Relaxed structures from a DFT study of these cases:
- tris(cyclopentadienyl)lanthanum adsorbed on bare TiN(100)
- the reaction LaCp3 → La(C5H5)2* + C5H5* (LaCp3 = tris(cyclopentadienyl)lanthanum) on bare TiN(100)
- the reaction LaCp3 → C15H14La* + H* (by C-H scission, with the H going to the surface's N; LaCp3 = tris(cyclopentadienyl)lanthanum) on bare TiN(100)
- the reaction LaCp3 → C15H14La* + H* (by C-H scission, on the surface's metal atoms; LaCp3 = tris(cyclopentadienyl)lanthanum) on bare TiN(100)

They can include metastable forms and reference structures, such as a clean host or a free molecule. Learned potentials proposed many of the starting structures, and made any amorphous part.

A slab (C15H15LaN52Ti52, net moment 1 μB), relaxed in r2SCAN+rVV10 with the first 52 atoms held:
135
Lattice="10.77 0 0 0 10.77 0 0 0 27.5" pbc="T T F"
N 0 0 6
Ti 2.071 0.414 6
N 4.142 0.828 6
Ti 6.214 1.243 6
N 8.285 1.657 6
Ti 10.356 2.071 6
N 1.657 2.485 6
Ti 3.728 2.9 6
N 5.799 3.314 6
Ti 7.87 3.728 6
N 9.942 4.142 6
Ti 1.243 4.557 6
N 3.314 4.971 6
Ti 5.385 5.385 6
N 7.456 5.799 6
Ti 9.527 6.214 6
N 0.828 6.628 6
Ti 2.9 7.042 6
N 4.971 7.456 6
Ti 7.042 7.87 6
N 9.113 8.285 6
Ti 0.414 8.699 6
N 2.485 9.113 6
Ti 4.557 9.527 6
N 6.628 9.942 6
Ti 8.699 10.356 6
Ti 0 0 8.112
N 2.071 0.414 8.112
Ti 4.142 0.828 8.112
N 6.214 1.243 8.112
Ti 8.285 1.657 8.112
N 10.356 2.071 8.112
Ti 1.657 2.485 8.112
N 3.728 2.9 8.112
Ti 5.799 3.314 8.112
N 7.87 3.728 8.112
Ti 9.942 4.142 8.112
N 1.243 4.557 8.112
Ti 3.314 4.971 8.112
N 5.385 5.385 8.112
Ti 7.456 5.799 8.112
N 9.527 6.214 8.112
Ti 0.828 6.628 8.112
N 2.9 7.042 8.112
Ti 4.971 7.456 8.112
N 7.042 7.87 8.112
Ti 9.113 8.285 8.112
N 0.414 8.699 8.112
Ti 2.485 9.113 8.112
N 4.557 9.527 8.112
Ti 6.628 9.942 8.112
N 8.699 10.356 8.112
Ti 2.074 0.408 10.222
N 4.143 0.827 10.247
Ti 6.222 1.229 10.234
N 8.284 1.652 10.246
Ti 10.349 2.065 10.229
N 1.656 2.486 10.241
Ti 3.726 2.907 10.224
N 5.795 3.314 10.238
Ti 7.868 3.715 10.222
N 9.945 4.145 10.236
Ti 1.255 4.568 10.23
N 3.314 4.971 10.249
Ti 5.369 5.395 10.229
N 7.454 5.8 10.237
Ti 9.537 6.225 10.225
N 0.832 6.628 10.247
Ti 2.898 7.039 10.188
N 4.971 7.457 10.249
Ti 7.041 7.887 10.228
N 9.113 8.287 10.249
Ti 0.416 8.691 10.242
Ti 4.558 9.518 10.234
N 2.485 9.112 10.251
N 6.627 9.942 10.255
Ti 8.691 10.355 10.326
N 0.001 10.766 10.259
Ti 4.128 0.831 12.243
Ti 1.662 2.496 12.233
Ti 5.777 3.315 12.227
Ti 9.956 4.156 12.221
Ti 7.44 5.797 12.221
N 2.912 7.041 12.209
Ti 0.047 0.002 12.253
Ti 8.283 1.698 12.275
N 7.866 3.745 12.347
Ti 3.31 4.995 12.302
Ti 0.873 6.632 12.297
Ti 4.947 7.443 12.284
Ti 9.127 8.234 12.263
Ti 2.495 9.082 12.287
Ti 6.573 9.933 12.298
N 2.069 0.414 12.399
N 6.201 1.259 12.389
N 10.363 2.083 12.386
N 3.724 2.901 12.396
N 1.236 4.543 12.355
N 5.396 5.376 12.359
N 9.534 6.201 12.367
N 7.037 7.854 12.378
N 0.414 8.696 12.381
N 4.552 9.535 12.371
N 8.702 10.354 12.513
H 8.142 2.951 14.352
H 9.338 6.944 14.566
C 2.78 5.737 14.849
C 1.731 6.695 14.815
H 0.677 6.465 14.944
C 2.318 7.981 14.9
H 2.649 4.667 14.97
C 4.002 6.436 14.959
H 6.72 7.306 15.024
C 3.721 7.819 14.983
H 1.778 8.916 15.004
H 4.972 5.977 15.086
H 4.443 8.616 15.105
La 8.427 10.255 15.09
C 8.269 2.305 15.213
C 8.909 7.514 15.381
H 10.482 2.224 15.46
C 7.527 7.65 15.654
C 9.498 1.988 15.843
H 6.161 1.963 15.857
C 7.22 1.848 16.049
C 9.624 8.116 16.451
H 10.7 8.139 16.561
C 7.388 8.341 16.874
C 9.208 1.329 17.053
C 7.799 1.247 17.183
H 6.452 8.592 17.355
C 8.684 8.617 17.371
H 9.932 0.962 17.767
H 7.264 0.803 18.011
H 8.913 9.123 18.297

A slab (C15H15LaN52Ti52), relaxed in r2SCAN+rVV10 with the first 52 atoms held:
135
Lattice="10.77 0 0 0 10.77 0 0 0 27.5" pbc="T T F"
N 0 0 6
Ti 2.071 0.414 6
N 4.142 0.828 6
Ti 6.214 1.243 6
N 8.285 1.657 6
Ti 10.356 2.071 6
N 1.657 2.485 6
Ti 3.728 2.9 6
N 5.799 3.314 6
Ti 7.87 3.728 6
N 9.942 4.142 6
Ti 1.243 4.557 6
N 3.314 4.971 6
Ti 5.385 5.385 6
N 7.456 5.799 6
Ti 9.527 6.214 6
N 0.828 6.628 6
Ti 2.9 7.042 6
N 4.971 7.456 6
Ti 7.042 7.87 6
N 9.113 8.285 6
Ti 0.414 8.699 6
N 2.485 9.113 6
Ti 4.557 9.527 6
N 6.628 9.942 6
Ti 8.699 10.356 6
Ti 0 0 8.112
N 2.071 0.414 8.112
Ti 4.142 0.828 8.112
N 6.214 1.243 8.112
Ti 8.285 1.657 8.112
N 10.356 2.071 8.112
Ti 1.657 2.485 8.112
N 3.728 2.9 8.112
Ti 5.799 3.314 8.112
N 7.87 3.728 8.112
Ti 9.942 4.142 8.112
N 1.243 4.557 8.112
Ti 3.314 4.971 8.112
N 5.385 5.385 8.112
Ti 7.456 5.799 8.112
N 9.527 6.214 8.112
Ti 0.828 6.628 8.112
N 2.9 7.042 8.112
Ti 4.971 7.456 8.112
N 7.042 7.87 8.112
Ti 9.113 8.285 8.112
N 0.414 8.699 8.112
Ti 2.485 9.113 8.112
N 4.557 9.527 8.112
Ti 6.628 9.942 8.112
N 8.699 10.356 8.112
N 10.768 0.004 10.248
Ti 2.061 0.443 10.229
N 4.14 0.829 10.246
Ti 6.215 1.245 10.236
N 8.291 1.662 10.248
Ti 10.373 2.095 10.24
N 1.655 2.485 10.247
Ti 3.696 2.896 10.217
N 5.8 3.314 10.245
Ti 7.901 3.725 10.23
N 9.943 4.141 10.236
Ti 1.228 4.522 10.236
N 3.311 4.968 10.246
Ti 5.389 5.383 10.23
N 7.461 5.798 10.245
Ti 9.535 6.19 10.231
N 0.83 6.62 10.249
Ti 2.899 7.034 10.233
N 4.97 7.454 10.242
Ti 7.042 7.874 10.23
N 9.115 8.284 10.244
Ti 0.415 8.7 10.23
N 2.482 9.118 10.245
Ti 4.553 9.526 10.231
N 6.627 9.943 10.243
Ti 8.698 10.369 10.228
Ti 10.767 0.001 12.248
Ti 4.139 0.834 12.247
Ti 5.805 3.317 12.233
Ti 3.316 4.963 12.249
Ti 7.459 5.797 12.243
Ti 0.826 6.635 12.243
Ti 4.969 7.452 12.242
Ti 9.112 8.286 12.238
Ti 2.485 9.107 12.239
Ti 6.628 9.942 12.242
Ti 8.28 1.66 12.269
N 3.753 2.903 12.309
N 1.251 4.565 12.342
N 2.07 0.407 12.363
N 6.206 1.243 12.381
N 10.358 2.058 12.354
N 7.855 3.729 12.352
Ti 9.94 4.138 12.382
N 5.387 5.383 12.387
N 9.525 6.227 12.364
N 2.898 7.04 12.392
N 7.042 7.871 12.386
N 0.413 8.699 12.393
N 4.553 9.525 12.386
N 8.695 10.352 12.361
Ti 1.659 2.48 12.521
H 9.839 4.11 14.158
H 7.638 1.288 14.463
C 1.919 2.607 14.59
H 9.893 10.557 14.839
H 2.249 4.81 14.905
C 2.238 3.803 15.316
H 9.747 6.462 15.265
H 1.755 0.518 15.359
C 8.263 1.234 15.351
C 9.4 0.418 15.569
C 1.952 1.564 15.56
La 10.401 3.152 16.113
C 9.73 5.939 16.213
H 7.624 5.209 16.329
C 7.884 1.802 16.587
C 2.441 3.494 16.674
C 2.241 2.102 16.831
H 7.037 2.451 16.752
C 8.611 5.274 16.769
C 9.723 0.486 16.937
H 1.035 6.194 16.965
C 0.04 5.795 17.102
H 10.531 10.728 17.422
H 2.687 4.19 17.464
C 8.785 1.336 17.566
H 2.334 1.55 17.758
C 9.001 4.732 18.009
C 10.367 5.035 18.21
H 8.75 1.568 18.621
H 8.367 4.182 18.688
H 0.184 4.776 19.08
